We ran DFT-HSE06 on a Ga vacancy near the interface of Si₃N₄ on the polar faces of Al₀.₂₅Ga₀.₇₅N (5.8 Å into the Al0.25Ga0.75N from interface 1, the metal face, (0001), of Al0.25Ga0.75N against Si3N4, at a site bonded to 4 N) (remark: one site in one model) and found that its net spin moment (charge state -2) is 1 μB, its shortest distance across the vacancy, N-N (charge state -2) is 3.44 Å and its largest Hirshfeld spin of one atom, on N (charge state -2) is 0.75 μB.
We ran HSE06+D3(BJ) on an O vacancy in the near-interface region of amorphous SiO₂ on a single MoS₂ layer (6.5 Å into the amorphous SiO2 from interface 2, at a site bonded to 2 Si) (remark: one site in one model) and found that its net spin moment (charge state 0) is 0.00 μB and its shortest distance across the vacancy, Si-Si (charge state 0) is 2.36 Å.
We ran DFT-HSE06 on a Si vacancy with added 2 H near the interface of pseudomorphic Si0.75Ge0.25 on Si(001) (3.4 Å into the Si from interface 1) (remark: one site in one model) and found that its net spin moment (charge state 0) is 0.00 μB.
We ran DFT-HSE06 on Si on Hf's site near the interface of Hf0.5Zr0.5O2/SiO2 on Si(001) (0.8 Å into the amorphous SiO2 from interface 2, the first interface of SiO2 with Hf0.5Zr0.5O2, at a site bonded to 5 O) (remark: one site in one model) and found that its net spin moment (charge state -2) is 0.00 μB, its length of the Si atom's shortest bond, to O (charge state -2) is 1.654 Å and its intrinsic atomic orbital (IAO) charge of the Si atom (charge state -2) is 0.94 e.
We ran DFT-HSE06 on a Ga-site vacancy near the interface of Al₂O₃ on GaAs(001) terminated by Ga (9.0 Å into the GaAs from interface 2, the lower cation-terminated (001) face of GaAs against Al2O3, at a site bonded to 4 As) (remark: one site in one model; the defect moves or rebonds away from this site) and found that its net spin moment (charge state +1) is 0.00 μB and its shortest distance across the vacancy, As-As (charge state +1) is 2.47 Å.
When V_O with SH added, near the amorphous HfO₂/amorphous In₂O₃ interface (0.6 Å into the amorphous In2O3 from interface 1) is calculated with DFT-HSE06 (remark: one site in one model; the passivant doesn't stay bonded at the defect; its depth differs with its charge), the net spin moment (charge state +5) is 0.00 μB.
When an O vacancy with added N near the interface of monoclinic HfO₂(001) on amorphous SiO₂ (0.7 Å into the monoclinic HfO2 from interface 1) is calculated with DFT-HSE06 (remark: one site in one model), the net spin moment (charge state +1) is 0.00 μB, the length of the N atom's shortest bond, to O (charge state +1) is 1.468 Å and the intrinsic atomic orbital (IAO) charge of the N atom (charge state +1) is -0.53 e.
When the O_C–H complex near the interface between SiO₂ and the polar faces of 4H-SiC (4.2 Å into the 4H-SiC from interface 1, the Si face, (0001), of 4H-SiC against SiO2) is calculated with DFT-HSE06 (remark: one site in one model), the net spin moment (charge state +1) is 0.00 μB.
We ran DFT-HSE06 on an O dangling bond (backed by one Si) with F in place of the O near the interface of SiO2 on Si0.75Ge0.25(001) strained to Si (5.4 Å into the amorphous SiO2 from interface 1) (remark: one site in one model) and found that its net spin moment (charge state 0) is 0.00 μB, its length of the F atom's shortest bond, to Si (charge state 0) is 1.577 Å and its intrinsic atomic orbital (IAO) charge of the F atom (charge state 0) is -0.55 e.
When interstitial O near the interface of HfSiO4 on Si(001) (0.8 Å into the Si from interface 2, the lower (001) face of Si against HfSiO4, bonded to 2 Si at charge 0, bonded to 1 Hf + 1 Si at charge -2) is calculated with DFT-HSE06 (remark: one site in one model; its depth differs with its charge), the net spin moment (charge state -1) is 1 μB, the length of the O atom's shortest bond, to Si (charge state -1) is 1.610 Å, the intrinsic atomic orbital (IAO) charge of the O atom (charge state -1) is -0.88 e and the largest Hirshfeld spin of one atom, on Si (charge state -1) is 0.50 μB.
We ran HSE06-D3(BJ) on r²SCAN+rVV10 geometries on one P atom on free-standing monolayer h-BN, four-atom hole around one N (that N and its three neighbours removed) (at its deepest site) (remark: bonds of the sheet break open) and found that its net spin moment is 1 μB, its size of the largest atomic moment that opposes the main one (in its PAW sphere) is 0.57 μB, its size of the largest atomic moment (in its PAW sphere) is 0.57 μB and its computed gap between the filled and empty levels at Γ (in a periodic sheet of 68 atoms) is 1.30 eV.
When As on Ga's site with added H near the interface of Al2O3 on cation-terminated In0.5Ga0.5As(001) (3.1 Å into the In0.5Ga0.5As from interface 1, the upper cation-terminated (001) face of In0.5Ga0.5As against Al2O3) is calculated with DFT-HSE06 (remark: one site in one model; the passivant doesn't stay bonded at the defect), the net spin moment (charge state +1) is 0.00 μB.